Task: estimate the DFT-PBEsol result for a (111) slab of cubic ScMg3 in Pm-3m, cubic (5.2 Å thin film).
Answer: mean nearest-neighbour distance 2.974 Å, slab thickness between the outermost nuclei 2.922 Å and shortest interatomic distance 2.974 Å

Q: What does PBE+D3(BJ) give for an isolated sheet of rhombohedral ReSSe in R3m, rhombohedral (layer count 5) (remark: doubtful)?
A: The work function is 4.18 eV.

Task: estimate the DFT-PBEsol result for a thin film exposing the (11-20) face of Ge3C (approx. thickness 7 Å, Sn instead of the outermost Ge).
Answer: ionisation energy 4.22 eV

Experimentally, BAs (zincblende, F-43m) has a band gap of 1.82 eV.
Q: What does DFT (LDA) give for BAs in P63/mmc?
A: The calculated bandgap energy is 0.00 eV.

Task: estimate the hybrid DFT (HSE06) result for the (11-20) surface of Ge2TeSe in R3m (10.1 Å film).
Answer: ionisation energy 5.03 eV

Q: What does revPBE give for a sheet of B2CSe (remark: doubtful)?
A: The ionisation energy is 3.24 eV.

Q: What does DFT (r2SCAN) give for hexagonal Sn6Mn6Mg in P6/mmm, hexagonal?
A: The V/N is 19.3 Å³ per atom.

When K (Im-3m) is measured, a = 5.23 Å.
Q: What does DFT (r2SCAN) give for K in Im-3m (remark: doubtful)?
A: The lattice parameter a is 5.346 Å, the mean nearest-neighbour distance is 4.629 Å and the shortest interatomic distance is 4.629 Å.

Measurements on bulk MnO2 (β, P42/mnm) find a band gap of 0.26 eV.
Task: estimate the DFT-PBE result for a (100) slab of β-manganese dioxide (8.9 Å thin film) (remark: not the ground state).
Answer: calculated bandgap energy 0.00 eV

Task: estimate the PET-MAD-S 1.6+D3(BJ) (machine-learned potential) result for a (11-20) slab of wurtzite beryllium selenide (7.3 Å thin film).
Answer: surface energy γ 0.65 J/m2

Q: What does DFT (r2SCAN) give for W substituting for Ta (3-fold site) in TaNbN2 in P-6 (11.1% W)?
A: The lattice parameter a is 5.216 Å, the unit-cell parameter c is 5.819 Å, the doped-site bond distance d_avg, averaged over the 3 nearest neighbours is 2.004 Å and the lattice volume change on a per-atom basis is -0.250 %.

Q: What does DFT-PBEsol give for La-site Ba (Ba_La) in cubic lanthanum hexaboride in Pm-3m, cubic (1/8 substitution)?
A: The N(E) within ~0.4 eV of E_F is 0.127 states/eV per atom.

Q: What does DFT (LDA) give for an isolated sheet of 1T-TiSSe (layer count 2)?
A: The cleaving energy is 0.30 J/m2.

Task: estimate the DFT (r2SCAN) result for a (10-10) slab of wurtzite boron nitride (8.8 Å thin film).
Answer: mean nearest-neighbour distance 1.497 Å, slab thickness between the outermost nuclei 7.250 Å and shortest interatomic distance 1.390 Å

Task: estimate the DFT-PBE result for monoclinic HfGeSi4N8 in Pm, monoclinic.
Answer: hole conductivity effective mass (directional harmonic mean) 1.235 m0

Q: What does GFN1-xTB (tight binding) give for trigonal SnSi4C3Ge2 in P3m1, trigonal?
A: The elastic constant C33 is 246.8 GPa, the elastic constant C44 is 38.11 GPa, the Poisson's ratio from the Hill-averaged bulk and shear moduli is 0.307 and the hardness (Vickers, empirical estimate) is 7.633 GPa.